Calculated properties

| compound | space group | theory | remark | maximum zone-center phonon frequency (no LO-TO splitting) [1/cm] |
|---|---|---|---|---|
| CsAuMgTe2 | Cmme, #67 | MACE-MPA-0 (machine-learned potential) | without LO-TO splitting | 267 |